compound  space group  system  theory  remark  mean electron mass [m_e]
magnesium tin oxide (MgSnO3)  #63  -  r2SCAN  -  0.27
barium lithium arsenide (BaLiAs)  #63  -  r2SCAN  -  0.26
MgCaGeSiN4  #1  2 + 2 superlattice  HSE06  -  0.32
vanadium tin oxide (VSnO4)  #113  2 + 2 superlattice  HSE06  -  3.67
MgSrBa2Se2S2  #10  2 + 2 superlattice  BEEF-vdW  -  0.47
potassium sodium copper selenide (KNaCu2Se2)  #164  -  HSE06  -  0.16
silver indium gallium oxide (Ag2InGaO4)  #13  2 + 2 superlattice  r2SCAN+D4  -  0.32
Cs2TeSeS4  P1  -  PBEsol  -  0.88
titanium ruthenium bismuth antimonide (Ti2Ru3BiSb)  #160  2 + 2 superlattice  r2SCAN  -  0.78
CdMgRbCsSb2  #6  2 + 2 superlattice  EV93  -  0.24
Ga2Se2Te  #109  -  r2SCAN  -  0.40
SnCs2GeCl2Br4  #8  1 + 1 superlattice  PBEsol  -  0.12
Au3RbKCsAs2  #160  1 + 1 superlattice  r2SCAN  -  0.30
Sr2BaTeS2  #9  -  PBEsol  doubtful  0.40
potassium gold aluminum oxide (KAuAl2O4)  #187  1 + 1 superlattice  PBEsol  -  0.73
barium aluminum tin hydride (BaAlSnH)  #156  -  TASK  -  0.34